harmonic transition-state theory on rev-vdW-DF2 run on decomposition of surface-bound CH₂CHCCH to surface-bound CHCHCCH and hydrogen adatom on Ir(100) (remark: this method missed its lab check on barriers) finished: log10 of the forward rate constant in s⁻¹ (200 °C) = 11.1, log10 of the forward rate constant in s⁻¹ (300 °C) = 11.4, log10 of the forward rate constant in s⁻¹ (400 °C) = 11.7, log10 of the backward rate constant in s⁻¹ (300 °C, per site at unit coverages) = 7.6, log10 of the reaction probability per collision from the gas (300 °C) = 0.0
harmonic transition-state theory on RPBE//rev-vdW-DF2 run on reaction Mo(CH2CHCH2)Cp(CO)2* + O* → Mo(cyclo[CCHCHCHCH])(CH2CHCH2)(CO)2* + OH* on Mo(110) precovered with 9.1 O per nm², lateral cell area: 1.75 nm² (remark: may be too fast, as any rise to the separated fragments isn't counted) finished: log10 of the forward rate constant in s⁻¹ (200 °C, per site at unit coverages) = -12.0, log10 of the forward rate constant in s⁻¹ (300 °C, per site at unit coverages) = -7.9, log10 of the forward rate constant in s⁻¹ (400 °C, per site at unit coverages) = -5.0